DFT results

| Crystal | Space group | System | Theory | Lattice strain Δd/d0 of the (0001) planes [%] |
|---|---|---|---|---|
| zirconium vanadium tungsten carbide ZrVWC2 | No. 160 | +2.4% biaxial strain in the (0001) plane | GGA-PBEsol | -1.627 |
| ordered Mg0.125Zn0.875O | No. 156 | -1% biaxial strain in the (0001) plane | GGA-PBEsol | 1.022 |
| AlAs2In2Sb | No. 156 | -0.8% biaxial strain in the (0001) plane | GGA-PBEsol | 0.485 |
| yttrium niobium carbide YNb3C3 | No. 187 | -1.5% biaxial strain in the (0001) plane | GGA-PBE | 1.238 |
| MoSTe | No. 156 | +1% biaxial strain in the (0001) plane | PBE+D3(BJ) | -0.417 |
| Li-Mg-Pt compound LiMgPt4 | No. 174 | +1.2% biaxial strain in the (0001) plane | GGA-PBEsol | -0.886 |
| BrNbP | No. 187 | -0.5% biaxial strain in the (0001) plane | PBE+D3(BJ) | 0.266 |
| ordered ZnGa0.5In1.5O4 | No. 166 | +1.2% biaxial strain in the (0001) plane | r²SCAN | -0.903 |